1. adsorption structure of NH3 on bare, non-hydroxylated m-HfO2(-111), coverage 0.76 per nm², intact: rev-vdW-DF2//r2SCAN+rVV10 binding energy to the surface (negative if bound) -1.29 eV
2. NbCl5 adsorbed on Si(100)-(2×1), with one Cl on each dimer atom, coverage 0.85 per nm², intact: rev-vdW-DF2//r2SCAN+rVV10 (remark: not checked against measurements) binding energy to the surface (negative if bound) -0.34 eV
3. SiMe3(NEt2) adsorbed on amorphous SiO2 with 2.1 OSiMe3 and 2.1 OH per nm², coverage 0.69 per nm², intact: RPBE-D3//r2SCAN+rVV10 (remark: not checked against measurements; one small patch, and a learned potential made the glass; the surface is metastable, as it has a lower form) binding energy to the surface (negative if bound) -0.70 eV
4. SiMe3Cl adsorbed on hydroxylated α-Al2O3(0001), with 15.3 bridging OH per nm², coverage 0.73 per nm², intact: RPBE-D3//r2SCAN+rVV10 (remark: not checked against measurements) binding energy to the surface (negative if bound) -0.59 eV
5. SiH2(NEt2)2 adsorbed on amorphous Si3N4 with 4.3 NH2 and 4.3 NH per nm², coverage 0.43 per nm², intact: RPBE-D3//r2SCAN+rVV10 (remark: not checked against measurements; one small patch, and a learned potential made the glass; the surface is metastable, as it has a lower form) binding energy to the surface (negative if bound) -0.93 eV
6. EtCOOH adsorbed on Ru(0001), with a full layer of H in fcc hollows, coverage 0.99 per nm², intact: rev-vdW-DF2 (remark: not checked against measurements) binding energy to the surface (negative if bound) -0.38 eV
7. BH2OC(CH3)(CHC(CH3)(O)) surface species on Mo(321): r2SCAN+rVV10//rev-vdW-DF2 (remark: the same calculation in rev-vdW-DF2 missed its lab check) ΔE_ads (negative for stable adsorption) -4.04 eV, reaction energy of formation from gaseous BH3, H2O, CH4 and H2 0.22 eV